Calculated properties

* Ag at the Σ5 (210)[001] symmetric tilt grain boundary in bcc Mo, substituting for Mo on the boundary plane, one solute atom per 0.89 nm²: DFT (r2SCAN) (remark: this method missed its lab check) segregation energy from a substitutional site in bulk Mo (negative if bound) -0.64 eV